Simulation summary

Compound & Symmetry & Case & Functional & Remark & Substitutional energy [eV] \\
\hline
B2 RuAl & Pm-3m & Mo substituting for Ru, 1 in 16 & MS1 & doubtful: it includes the strain energy of another functional's geometry & 1.32 \\